Formula & System & Method & Remark & Result \\
\hline
Al–N bond cleavage in Al(OH)$_2$(H$_2$O)-NHAl(OH)$_2$(H$_2$O) (a cluster model of AlN) by HCl in aqueous solution & 3 additional explicit water molecules, 1 M preassociated etchant, direct pathway without adduct formation & ωB97M-V/C-PCM//B3LYP-D4 & this method missed its lab check; the metal has fewer neighbors than in many solids, so may react far more easily than its film; the metal may hold too few waters; ωB97M-V's barriers on metals are below measured ones; forms with a further bridge, which can be much lower, were left out & overall free-energy barrier ΔG‡ (25 °C, largest climb from the reactants or any earlier minimum) 54.6 kJ/mol; per-bond log10 TST rate (rate in s⁻¹) for 1 M preassociated etchant at T = 25 °C 3.2 \\
the aqueous cleavage of the Si-O bond of SiF3-OSi(OH)3 (a cluster model of SiO2) by water (helped by F⁻) & 3 further explicit waters, etchant at 1 mol/L, an alternative to the lowest path found, associative path & ωB97M-V/SMD//B3LYP-D4 & this method missed its lab check; the vibrations don't confirm a saddle & overall free-energy barrier ΔG‡ (25 °C, largest climb from the reactants or any earlier minimum) 45.6 kJ/mol \\
SiH$_3$-SnH$_3$ + H$_2$O$_2$ reaction in water (Si–Sn bond oxidation, cluster model of SiGeSn) & 3 further explicit waters, etchant at 1 mol/L, a second alternative to the lowest path found, multistep oxidation & r2SCAN-D4/SMD//B3LYP-D4 & this method missed its lab check & overall free-energy barrier ΔG‡ (25 °C, largest climb from the reactants or any earlier minimum) 91.8 kJ/mol \\
Ti–O bond scission in Ti(OH)$_3$-OTi(OH)$_3$, a molecular model of TiO$_2$, via acidic hydrolysis with H$_3$O⁺ in water & etchant 1 mol dm⁻³, 1 additional explicit solvent water, hydrolytic cleavage & ωB97M-V/SMD//B3LYP-D4 & this method missed its lab check; the metal has fewer neighbors than in many solids, so may react far more easily than its film; the metal may hold too few waters; with so few waters the barrier may be far off; ωB97M-V's barriers on metals are below measured ones; forms with a further bridge, which can be much lower, were left out & overall free-energy barrier ΔG‡ (25 °C, largest climb from the reactants or any earlier minimum) 51.7 kJ/mol; log10 of the pseudo-first-order Eyring rate constant per bond in s⁻¹ at 25 °C and 1 mol/L etchant 3.7 \\
scission by HF(aq) with H$_3$PO$_4$(aq) of the Si–N bond in the Si(NH$_2$)F$_2$-NHSiH$_3$ cluster model of SiN_x & 3 extra explicit H2O, [preassociated etchant] = 1 M, associative alternative to the lowest-energy path found & ωB97M-V/C-PCM//B3LYP-D4 & this method missed its lab check; ωB97M-V's Si-N barriers are far below those from measured etch rates & overall free-energy barrier ΔG‡ (25 °C, largest climb from the reactants or any earlier minimum) 88.4 kJ/mol \\
aqueous oxidation of the Si-Si bond of SiF-Si at a corner of a ten-atom cage cut from silicon and capped with H, as on a (111) face (a cluster model of silicon) by H2O2 with F⁻ & stepwise oxidation by 1 molar preassociated etchant with 3 added explicit waters & ωB97M-V/SMD//B3LYP-D4 & this method missed its lab check & overall free-energy barrier ΔG‡ (25 °C, largest climb from the reactants or any earlier minimum) 72.3 kJ/mol; per-bond log10 TST rate (rate in s⁻¹) for 1 M preassociated etchant at T = 25 °C 0.1 \\
aqueous peracetic acid–HF oxidation of the Si–H bond of SiH$_2$(GeH$_3$)–H as a molecular model of SiGe & stepwise oxidation by 1 molar preassociated etchant with 3 added explicit waters & ωB97M-V/SMD//B3LYP-D4 & this method missed its lab check & overall free-energy barrier ΔG‡ (25 °C, largest climb from the reactants or any earlier minimum) 139.6 kJ/mol; per-bond log10 TST rate (rate in s⁻¹) for 1 M preassociated etchant at T = 25 °C -11.7 \\
aqueous cleavage of the Zn-O bond of Zn(OH)(H2O)2-OZn(OH)(H2O)2 (a cluster model of an oxide of In, Ga, Zn or Sn, such as IGZO or ITO) by HF with H3O⁺ & pathway with the new ligand coordinating to the metal first, 3 additional explicit waters, preformed etchant complex at 1 mol/L & ωB97M-V/C-PCM//B3LYP-D4 & this method missed its lab check; the metal has fewer neighbors than in many solids, so may react far more easily than its film; the metal may hold too few waters; ωB97M-V's barriers on metals are below measured ones; forms with a further bridge, which can be much lower, were left out & overall free-energy barrier ΔG‡ (25 °C, largest climb from the reactants or any earlier minimum) 34.7 kJ/mol; per-bond log10 TST rate (rate in s⁻¹) for 1 M preassociated etchant at T = 25 °C 6.7 \\
W–O bond scission in WO$_2$(OH)-OWO$_2$OH, a molecular model of WO$_3$, via acidic hydrolysis with H$_3$O⁺ in water & etchant 1 mol dm⁻³, 1 additional explicit solvent water, hydrolytic cleavage & LC-ωPBE-D3(BJ)/SMD//B3LYP-D4 & this method missed its lab check; rough, as its top isn't a saddle; the metal has fewer neighbors than in many solids, so may react far more easily than its film; the metal may hold too few waters; with so few waters the barrier may be far off; ωB97M-V's barriers on metals are below measured ones; forms with a further bridge, which can be much lower, were left out & overall free-energy barrier ΔG‡ (25 °C, largest climb from the reactants or any earlier minimum) 46.5 kJ/mol; log10 of the pseudo-first-order Eyring rate constant per bond in s⁻¹ at 25 °C and 1 mol/L etchant 4.7 \\
wet-etch step in which aqueous F⁻ breaks the Ga-N bond of the GaN cluster model GaCl$_2$(H$_2$O)-NHGa(OH)$_2$(H$_2$O) & 3 additional explicit waters, etchant concentration 1 mol/L, via initial coordination of the entering group to the metal & ωB97M-V/C-PCM//B3LYP-D4 & this method missed its lab check; the metal has fewer neighbors than in many solids, so may react far more easily than its film; the metal may hold too few waters; ωB97M-V's barriers on metals are below measured ones; forms with a further bridge, which can be much lower, were left out & overall free-energy barrier ΔG‡ (25 °C, largest climb from the reactants or any earlier minimum) 38.2 kJ/mol; log10 of the pseudo-first-order Eyring rate constant per bond in s⁻¹ at 25 °C and 1 mol/L etchant 6.1 \\
aqueous reaction of the HF$_2$⁻ ion with Zr(OH)$_3$-NHZr(OH)$_3$ (a model cluster for the oxidised surface of zirconium nitride) that breaks the Zr–N bond & 3 additional explicit waters, etchant concentration 1 mol/L, via initial coordination of the entering group to the metal & LC-ωPBE-D3(BJ)/SMD//B3LYP-D4 & this method missed its lab check; the metal has fewer neighbors than in many solids, so may react far more easily than its film; the metal may hold too few waters; ωB97M-V's barriers on metals are below measured ones; forms with a further bridge, which can be much lower, were left out & overall free-energy barrier ΔG‡ (25 °C, largest climb from the reactants or any earlier minimum) 71.7 kJ/mol; log10 of the pseudo-first-order Eyring rate constant per bond in s⁻¹ at 25 °C and 1 mol/L etchant 0.2 \\
the aqueous cleavage of the Si-N bond of Si(NH2)2(OH)-NHSiH3 (a cluster model of silicon nitride) by acetic acid & 3 further explicit waters, etchant at 1 mol/L, an alternative to the lowest path found, associative path & ωB97M-V/C-PCM//B3LYP-D4 & this method missed its lab check; ωB97M-V's Si-N barriers are far below those from measured etch rates & overall free-energy barrier ΔG‡ (25 °C, largest climb from the reactants or any earlier minimum) 68.6 kJ/mol \\
Si–O bond cleavage in Si(OH)$_2$F-OSi(OH)$_3$ (a cluster model of SiO$_2$) by HF in aqueous solution & explicit solvation +1 H₂O, etchant 1 mol·L⁻¹, associative alternative to the lowest path located & DLPNO-CCSD(T)/CBS//B3LYP-D4 plus ωB97M-V/SMD solvation & this method missed its lab check & overall free-energy barrier ΔG‡ (25 °C, largest climb from the reactants or any earlier minimum) 65.8 kJ/mol \\
reaction Si(SiH$_3$)(OH)$_2$-SiH$_3$ + H2O (Si-Si cleavage, aqueous, Si cluster model) & model with 2 extra explicit waters, reacting directly in pure water without forming an adduct & LC-ωPBE-D3(BJ)/SMD//B3LYP-D4 & this method missed its lab check; a lower path may exist & overall free-energy barrier ΔG‡ (25 °C, largest climb from the reactants or any earlier minimum) 111.3 kJ/mol; log10(k$_{Eyring}$/s⁻¹) per bond at 25 °C in pure water -6.7 \\
aqueous cleavage of the Zn-O bond of Zn(OH)(H2O)2-OIn(OH)2(H2O) (a cluster model of an oxide of In, Ga, Zn or Sn, such as IGZO or ITO) by water & extra explicit H2O: 3, medium: pure water, reaction: hydrolysis & ωB97M-V/SMD//B3LYP-D4 & this method missed its lab check; the metal has fewer neighbors than in many solids, so may react far more easily than its film; the metal may hold too few waters; ωB97M-V's barriers on metals are below measured ones; forms with a further bridge, which can be much lower, were left out & overall free-energy barrier ΔG‡ (25 °C, largest climb from the reactants or any earlier minimum) 37.7 kJ/mol; log10(k$_{Eyring}$/s⁻¹) per bond at 25 °C in pure water 6.2 \\
oxidation of Si(OSiH$_3$)(SiH$_3$)$_2$-H at its Si-H bond by H$_2$SO$_5$ in aqueous solution (Si native oxide cluster model) & microsolvated by 3 additional waters, 1 M etchant with its components preassociated, oxidation in a single step & r2SCAN-D4/SMD//B3LYP-D4 & this method missed its lab check; another saddle is lower in this method & overall free-energy barrier ΔG‡ (25 °C, largest climb from the reactants or any earlier minimum) 100.6 kJ/mol; per-bond log10 TST rate (rate in s⁻¹) for 1 M preassociated etchant at T = 25 °C -4.8 \\